DFT (r2SCAN) predicts that the Cd-B pair (Cd(Ga)–B(Ga)) in GaN (C1-symmetric defect with net charge -1) has a smallest bond length r(B–N) at the defect centre of 1.573 Å and a net integrated spin magnetization of 0 μ_B. PBEsol on HSE06 geometries gives the Ti-Si pair (Ti(Hf)–Si(Hf)) in ferroelectric orthorhombic HfO₂ (charge -3, spin 3/2, about C1 symmetry, nucleus: Si with 3 O at 1.67 to 1.70 Å, part of the defect, 3.24 Å from the atom with the most spin) (remark: a state with opposed spins is lower; the ground state is unsure; the electron may be partly the host's own) a site spin magnetisation (Voronoi-cell integration) of 0.561 electrons. DFT-PBEsol gives FeCo in Pm-3m, cubic ([110] tensile deformation with full transverse and shear relaxation) an effective elastic modulus of the slowest sound wave at tensile strain ε = 10% of 15.9 GPa and an effective elastic modulus of the slowest sound wave at tensile strain ε = 12.5% of 4.6 GPa. a mean-field microkinetic model on optB88-vdW//rev-vdW-DF2 (worse than guessing on published processes) predicts that thermal ALD of NiSi on Ni/Si-terminated NiSi(111) from Ni(iPr-amd)2, then Si2Cl6, then H2 (doses: 10 Pa for 2 s then 100 Pa for 10 s then 100 Pa for 10 s, with 5 s purges, iPr-amd: N,N'-diisopropylacetamidinate) (remark: this model missed its lab check; growth from the precursor alone may be false; the precursor already loosens a ligand as it lands; the model has no sink for the precursor's carbon, so any that stays limits growth; no growth of NiSi, with solid C favoured; that may be false, as this functional puts deposition too far uphill) has a net per-cycle Ni growth at 100 °C of 0.0072 atoms/nm² and a net per-cycle Ni growth at 300 °C of 0.026 atoms/nm².